Computed values

Calculations on Sn$_{2}$Te$_{3}$ in R$\bar{3}$m, no. 166 (biaxially strained by +2.4% in the (0001) plane) with r2SCAN+rVV10 (remark: doubtful) yield an energy relative to the unstrained cell of 6.090 meV/atom.